## intermetallic CoAu2AgIn in P3m1, (11-20) surface, 4.3 Å slab
PBEsol results
remark: doubtful: the cells may differ in a second way, such as a distortion that only some of them made, so their differences needn't come from the stated change
surface energy γ: 0.93 J/m²

## intermetallic Ti3TaSn2 in P-3m1, (10-10) surface, 4.0 Å slab
PBEsol results
surface energy γ: 1.87 J/m²

## cadmium mercury sulfide Cd3HgS4 in Pmn21, (110) surface, 10.8 Å slab
PET-OMAD-S (machine-learned potential) results
surface energy γ: 0.33 J/m²

## MgCd4SeTe4 in Cm, (010) surface, 6.8 Å slab
PBEsol results
surface energy γ: 0.32 J/m²

## barium lanthanum silver sulfide BaLaAgS3 in P21/m, (010) surface, 8.5 Å slab
LDA results
remark: doubtful: it includes the strain energy of another functional's geometry
surface energy γ: 0.88 J/m²

## intermetallic Co4Ni in C2/m, (100) surface, 3.5 Å slab
MACE-MPA-0 (machine-learned potential) results
surface energy γ: 2.49 J/m²

## Cu3AsTe4 in Pmn21, (010) surface, 14.3 Å slab
PET-OMat-S (machine-learned potential) results
surface energy γ: 0.24 J/m²

## Rb2VF2Cl4 in C2/m, (110) surface, 16.8 Å film
PBEsol results
surface energy γ: 0.07 J/m²

## intermetallic CrRu3 in P-6m2, (11-20) surface, 5.3 Å slab
SevenNet-l3i5 (machine-learned potential) results
surface energy γ: 2.61 J/m²

## intermetallic ScAgZn2 in Fm-3m, (110) surface, 18.0 Å slab
vdW-DF-cx results
remark: doubtful: it includes the strain energy of another functional's geometry
surface energy γ: 1.46 J/m²

## intermetallic WRhPt in Imm2, (100) surface, 5.5 Å slab
HSE06 results
remark: doubtful: it includes the strain energy of another functional's geometry
surface energy γ: 2.64 J/m²

## intermetallic V2CrCo in P4/mmm, (110) surface, 4.1 Å slab
PET-OMat-S (machine-learned potential) results
surface energy γ: 2.64 J/m²

## TiPd3Zn2 in P4/mmm, (101) surface, 11.0 Å film
BEEF-vdW results
remark: doubtful: it includes the strain energy of another functional's geometry
surface energy γ: 1.54 J/m²

## CeCu2Si2 in I4/mmm, (100) surface, 4.0 Å film
r2SCAN results
surface energy γ: 1.70 J/m²

## intermetallic Pd8AgGa2 in C2/m, (110) surface, 3.8 Å slab
PET-OMAD-S (machine-learned potential) results
surface energy γ: 1.67 J/m²

## VO in P4/nmm, (100) surface, 7.0 Å film
LDA results
remark: doubtful: it includes the strain energy of another functional's geometry
surface energy γ: 1.54 J/m²

## MgPbSe2 in C2/m, (100) surface, 10.1 Å film
rVV10 results
remark: doubtful: it includes the strain energy of another functional's geometry
surface energy γ: 0.78 J/m²

## RbTlAu2I4 in I222, (001) surface, 8.7 Å film
optB88-vdW results
remark: doubtful: it includes the strain energy of another functional's geometry
surface energy γ: 0.23 J/m²

## strontium iridium silicide SrIr2Si2 in I4/mmm, (100) surface, 8.2 Å slab
BLYP results
remark: doubtful: it includes the strain energy of another functional's geometry
surface energy γ: 1.13 J/m²

## In in P4132, (001) surface, 4.0 Å slab
r²SCAN+rVV10 results
surface energy γ: 0.56 J/m²
lab value: In (I4/mmm): mean surface energy = 0.63 J/m² (generally measured just below melting point)

## intermetallic LaHfRh2 in P4/mmm, (110) surface, 6.9 Å slab
PET-MAD-S 1.6 (machine-learned potential) results
surface energy γ: 1.34 J/m²

## Na2TlPO4 in I-42m, (100) surface, 8.4 Å slab
r2SCAN results
surface energy γ: 0.60 J/m²

## cadmium mercury telluride Cd5HgTe6 in C2, (100) surface, 20.7 Å slab
HSE06 results
surface energy γ: 0.25 J/m²

## intermetallic AlSn4 in Ccce, (001) surface, 13.2 Å slab
LDA results
remark: doubtful: it includes the strain energy of another functional's geometry
surface energy γ: 0.61 J/m²